Computed values

Task: estimate the GGA-PBEsol result for willemite-II silicon nitride (I-43d) (+1.2% (111) biaxial strain).
Answer: lattice constant a 6.497 Å, density 3.397 g/cm³, mean distance to the nearest neighbour 1.754 Å, shortest distance from N to its first shell of neighbours 1.753 Å, longest distance from N to its first shell of neighbours 1.764 Å and strain normal to the (111) plane -0.515 %
Experiment gives unstrained Si3N4 (P63/m) a density of 3.2 g/cm³ (ceramic, hot-pressed, >95% Si3N4).

Q: What does GGA-PBE give for PbGe2Se3 (P-3m1) (+1.6% (0001) biaxial strain)?
A: The lattice constant a is 4.188 Å, the lattice constant c is 10.06 Å, the density is 6.402 g/cm³, the mean distance to the nearest neighbour is 2.911 Å, the shortest distance from Se to its first shell of neighbours is 2.875 Å and the longest distance from Se to its first shell of neighbours is 3.083 Å.